First-principles data

crystal	space group	system	theory	remark	result
alpha-PbCl2-type manganese(II) fluoride(001)	-	10.3 Å thin film	hybrid DFT (HSE06)	not the ground state; doubtful: the cells may differ in a second way, such as a distortion that only some of them made, so their differences needn't come from the stated change	surface energy σ 0.10 J m-2
CsCl-type RuSi	Pm-3m	Cr substituting for Ru, 1 in 16	DFT (r2SCAN)	doubtful	DOS near E_F (about ±0.4 eV) 0.252 states/eV per atom
ZrPd₆Si₄	P6̄m2, no. 187	Cd atom occupying a Pd lattice site (CdPd) (11-fold site), site fraction 1/36	HISS	-	DOS near E_F (about ±0.4 eV) 0.282 states/eV per atom
UMnO₄	Imma, no. 74	-	DFT (r2SCAN)	-	highest spin moment of any atom 4.382 μB; median photon energy of the optical transitions 2.506 eV
CrAlF6	R-3	(11-20) surface, 12.4 Å film	DFT (LDA)	doubtful: it includes the strain energy of another functional's geometry	surface energy σ 1.15 J m-2
Zr3PdPtNiAl3	P-6	-	MACE-MPA-0 (machine-learned potential)	-	bulk modulus B 133 GPa
MoRu₂Al(110)	P4/mmm, no. 123	6.3 Å thin film	DFT (r2SCAN)	-	surface energy σ 2.65 J m-2
Sr4PbS5	I4/mmm	-	DFT (r2SCAN)	-	atomic volume 27.4 Å³/atom